DFT results

| crystal | space group | system | theory | result |
|---|---|---|---|---|
| AgSi₂Sb₂As | Cc | - | PET-OMat-S (machine-learned potential) | volume 26.9 Å³/atom |
| Y₅ScAl₂O₂ | Amm2 | - | DFT (PBEsol) | formation energy -1.41 eV/atom |
| In₇NP₆ | I4̄m2 | - | DFT (r2SCAN) | density 4.958 g/cm³; mean distance to the nearest neighbour 2.484 Å; lattice constant a 4.098 Å; lattice constant c 40.03 Å; mean distance from the In site to its 4 nearest neighbours 2.503 Å |
| C₁₂H₄I₄O₂S₄ | P1̄ | -1% (100) biaxial strain | r²SCAN+rVV10 | longest distance from O to its first shell of neighbours 1.239 Å; strain normal to the (100) plane 0.791 % |